Computed values

With HSE12s+SOC, we obtain for La3FeBi [R3m, No. 160] (under biaxial strain of +1% in the (0001) plane) a theoretical electronic band gap of 0.00 eV.
With GGA-PBEsol, we obtain for CoIrGe2 [Pmn21, No. 31] a bulk elastic modulus of 170 GPa.
With GGA-PBEsol, we obtain for BaAuSi3 [I4mm, No. 107] a volume per atom of 20.0 Å³/atom.
With MACE-MPA-0 (machine-learned potential), we obtain for RbNaNb2O6 [Pm, No. 6] a bulk elastic modulus of 79 GPa.